Simulation summary

We ran r²SCAN on r²SCAN+rVV10 geometries on a Br atom (bonded to Si) of intact adsorbed SiBr4 on monoclinic HfO2(-111) hydroxylated to 2.3 bridged and 2.3 terminal OH groups/nm² (coverage 0.76 per nm²) (remark: partly dissociated, with a bond stretched by over 18%; at best metastable, as a reacted form is lower) and found that its Bader charge on Br in the ground state is -0.66 e, its q_Bader(Br) with the core hole (hole charge included) is 0.05 e and its extra electrons in the adsorbate's Bader volumes with the core hole relative to the ground state (overestimate of charge transfer) is 0.19.

We ran r2SCAN on Br trapped at a vacancy of Ti in Ti2N [P42/mnm] (Br next to 4 N and 5 Ti) and found that its net Bader charge of bromine is -0.82 e and its Br Bader volume is 20.0 Å^3.

We ran r2SCAN on Br at an interstitial site in IrSi [Pnma] (another low site, Br takes a site of Si and pushes that atom out, Br next to 6 Ir and 2 Si, host Si displaced off the lattice sites, 0.14 Å from the nearest ideal Si site) and found that its net Bader charge of bromine is -0.16 e and its Br Bader volume is 17.3 Å^3.

When a Br atom (bonded to Al of the surface; accepting an H bond from O) of reacted HBr (split into Br (on Al) and H (on O)) on hydroxylated (1-102) surface of α-Al2O3 with OH coverages of 4.1 nm⁻² (terminal) and 4.1 nm⁻² (bridging) (coverage 0.82 per nm²) is calculated with r²SCAN on r²SCAN+rVV10 geometries (remark: other products may be lower), the Bader charge on Br in the ground state is -0.79 e, the q_Bader(Br) with the core hole (hole charge included) is 0.03 e and the extra electrons in the adsorbate's Bader volumes with the core hole relative to the ground state (overestimate of charge transfer) is 0.18.

We ran r2SCAN on interstitial Br in TaN [P-62m] (most stable site, Br takes a site of N and pushes that atom out, Br next to 5 Ta and 4 N, host N displaced off the lattice sites) and found that its net Bader charge of bromine is -0.78 e and its Br Bader volume is 16.1 Å^3.

When a Br atom (bonded to O and Zr of the surface) of reacted Br2 (split into Br (on Zr) and Br (on O and Zr)) on clean monoclinic ZrO2(-111) surface (coverage 0.75 per nm²) is calculated with r²SCAN on r²SCAN+rVV10 geometries (remark: other products may be lower), the Bader charge on Br in the ground state is 0.25 e.

We ran r2SCAN on the V_Al–Br complex in Al3Sc [Pm-3m] (Br next to 4 Sc and 8 Al) and found that its net Bader charge of bromine is -0.96 e and its Br Bader volume is 23.4 Å^3.

When a Br atom (in Br3Ti; bonded to Ti, and to Ir of the surface; one of 2 alike) of reacted TiBr4 (split into Br3Ti (on Ir and O) and Br (on Ir)) on Ir(111)-(2×2) with 0.25 ML of O in fcc sites (coverage 0.98 per nm²) is calculated with r²SCAN on r²SCAN+rVV10 geometries (remark: other products may be lower), the Bader charge on Br in the ground state is -0.35 e, the q_Bader(Br) with the core hole (hole charge included) is 0.08 e, the extra electrons in the adsorbate's Bader volumes with the core hole relative to the ground state (overestimate of charge transfer) is 0.66 and the peak-to-peak variation of the initial-state bromine 3d5/2 shift among like atoms is 0.22 eV.